DFT results

| Compound | Symmetry | Functional | Result |
|---|---|---|---|
| FrCdAuS2 | Cmme | r2SCAN+rVV10 | nearest-neighbour Au–S distance 2.32 Å; nearest-neighbour Cd–S distance 2.59 Å; nearest-neighbour Fr–S distance 3.59 Å |
| UMoO5 | Pcca | r2SCAN+U | electron effective mass along the b axis 8.0 m₀; me*[100] 8.7 m₀ |
| Mg2GeSe4 | I-42m | r2SCAN+rVV10 | cell volume per atom 27 A^3/atom |
| PdPO4·H2O | C2/c | r2SCAN meta-GGA | cell volume per atom 10 A^3/atom |